Computed values

Formula; System; Functional; Remark; Removal energy at the easiest site found, with any ligands taken from the surface [eV]
initially bare MgO(100), after adsorbing 8.5 HCl per nm²; removal of one surface atom as MgCl2(g), 1.41 nm² cell; HSE06//r²SCAN+rVV10; "not checked against measurements; a rebuilt layer, which a real surface needn't reach; an upper bound"; 3.23